DFT results

rev-vdW-DF2 gives GeAs₄STe₆ (P3̄m1) ((0001) in-plane biaxial strain of +1.5%, no out-of-plane cell relaxation) a total energy per atom referenced to zero strain of 4.326 meV per atom and an average in-plane stress (tensile positive) of 1.693 GPa.
DFT-PBEsol predicts that Pb₂SnSi₁₃ (P4̄2m) (biaxial ε_∥ = +2.4%, (001) plane) has a total energy per atom referenced to zero strain of 10.02 meV per atom and an average in-plane stress (tensile positive) of 2.854 GPa.